Computed values

1. In2Ga2Se3Te (P3m1), Sb substituting for Se (site 1 of 3), 1 in 12: DFT (LDA) (remark: doubtful: it includes the strain energy of another functional's geometry) substitution energy E_sub 1.8 eV
2. antiferroelectric orthorhombic lead hafnium oxide, indium on the lead site (4-fold site), 1 out of 8: DFT (PBE) (remark: doubtful: it includes the strain energy of another functional's geometry) substitution energy E_sub 0.9 eV
3. TaC (P63mc), Ga substituting for Ta (site 2 of 2), 1 in 16: LAK (remark: doubtful: it includes the strain energy of another functional's geometry) substitution energy E_sub 2.0 eV
4. SrZn2P2 (P-3m1), Au substituting for Zn, 1 in 12: DFT (PBEsol) substitution energy E_sub 0.8 eV
5. TaWTe₄ (P-6m2, no. 187), gallium on the tungsten site, 1 out of 4: rev-vdW-DF2 substitution energy E_sub 1.7 eV
6. orthorhombic caesium aluminium hydride, germanium on the aluminum site, 1 out of 4: AM05 (remark: doubtful: it includes the strain energy of another functional's geometry) substitution energy E_sub 1.7 eV
7. InGaSbAs (R3m, no. 160), tin on the indium site, 1 out of 7: DFT (r2SCAN) (remark: doubtful) substitution energy E_sub 0.7 eV
8. B2 ruthenium monosilicide, gallium on the silicon site, 1 out of 16: PW91 (remark: doubtful: it includes the strain energy of another functional's geometry) substitution energy E_sub 0.3 eV
9. IrWO₅ (Amm2, no. 38), niobium on the tungsten site, 1 out of 4: DFT (PBE) (remark: doubtful) substitution energy E_sub -1.9 eV
10. Al₃PAs₂ (Imm2, no. 44), tellurium on the arsenic site, 1 out of 10: PET-MAD-S 1.6 (machine-learned potential) substitution energy E_sub 0.3 eV
11. KY₂CuS₄ (Cmcm, no. 63), palladium on the copper site, 1 out of 4: DFT (PBEsol) substitution energy E_sub 0.7 eV
12. Ga4TeSeS2 (P3m1), Al substituting for Ga (site 4 of 4), 1 in 16: PBE+D3(BJ) (remark: doubtful) substitution energy E_sub -0.4 eV
13. Zr₂NbN₃ (P-3m1, no. 164), oxygen on the nitrogen site (next to 6 Zr), 1 out of 12: MACE-MPA-0 (machine-learned potential) substitution energy E_sub -1.6 eV
14. Na3Sn (I4/mmm), Pb substituting for Sn, 1 in 8: DFT (PBEsol) substitution energy E_sub 0.1 eV
15. In3GaAs4 (P-43m), Pb substituting for Ga, 1 in 4: LAK (remark: doubtful: it includes the strain energy of another functional's geometry) substitution energy E_sub 1.3 eV
16. ordered Ge₁.₅Si₁.₅N₄ (P-6, no. 174), aluminum on the germanium site, 1 out of 6: DFT (PBE) substitution energy E_sub -1.3 eV
17. In₂Al₂AsSb₃ (Pm, no. 6), tellurium on the arsenic site (site 1 of 2), 1 out of 4: DFT (r2SCAN) (remark: doubtful) substitution energy E_sub 0.7 eV
18. B1 hafnium(III) nitride, sulfur on the nitrogen site, 1 out of 16: DFT (LDA) (remark: doubtful: it includes the strain energy of another functional's geometry) substitution energy E_sub 3.2 eV
19. CoNi3Si8 (P4/mmm), Fe substituting for Ni (site 1 of 2), 1 in 12: DFT (PBE) substitution energy E_sub -0.7 eV
20. AlGaMgO₄ (R3m, no. 160), germanium on the aluminum site, 1 out of 4: PET-OMat-S (machine-learned potential) substitution energy E_sub 4.2 eV
21. Bi₂Pd (I4/mmm, no. 139), antimony on the bismuth site, (001)-oriented, in-plane biaxial strain of -1.2%, 1 of 18 sites doped: vdW-DF-C09 (remark: doubtful: it includes the strain energy of another functional's geometry) substitution energy E_sub 0.0 eV
22. Nb₂WMoS₈ (P-6m2, no. 187), bromine on the sulfur site (site 1 of 4), 1 out of 24: DFT (PBE) (remark: doubtful: it includes the strain energy of another functional's geometry) substitution energy E_sub -0.2 eV
23. ordered CdS₀.₅Se₀.₅ (R3m, no. 160), phosphorus on the sulfur site, 1 out of 7: DFT (PBE) (remark: doubtful: it includes the strain energy of another functional's geometry) substitution energy E_sub 2.2 eV
24. W2MoSi6 (C222), Ta substituting for W, 1 in 8: DFT (LDA) (remark: doubtful: it includes the strain energy of another functional's geometry) substitution energy E_sub -0.6 eV
25. Zn₂Al₃ (C2/m, no. 12), mercury on the zinc site, 1 out of 14: PET-OMat-S (machine-learned potential) substitution energy E_sub 0.5 eV
26. WC-type niobium(III) nitride, oxygen on the nitrogen site, 1 out of 18: MACE-MPA-0 (machine-learned potential) substitution energy E_sub -0.7 eV
27. InAl₂P₂As (P3m1, no. 156), tellurium on the arsenic site, 1 out of 9: r2SCAN+D3(BJ)-ATM (remark: doubtful) substitution energy E_sub 1.3 eV
28. ZrMoN₂ (P-6m2, no. 187), oxygen on the nitrogen site, 1 out of 18: r2SCAN+D3(BJ) substitution energy E_sub -1.0 eV
29. GeSi₂C₂Sn (P3m1, no. 156), nitrogen on the carbon site (next to 3 Si and 1 Sn), 1 out of 8: DFT (PBEsol) substitution energy E_sub -0.7 eV
30. rock-salt aluminium arsenide, silicon on the aluminum site, 1 out of 16: PET-OMAD-S (machine-learned potential) substitution energy E_sub 0.7 eV
31. CuAl₇ (P2/m, no. 10), gallium on the aluminum site (site 2 of 5), 1 out of 28: PBE+D3(BJ) (remark: doubtful: it includes the strain energy of another functional's geometry) substitution energy E_sub 0.1 eV
32. ThOs₂B₂ (Fddd, no. 70), barium on the thorium site, 1 out of 6: DFT (r2SCAN) substitution energy E_sub 2.0 eV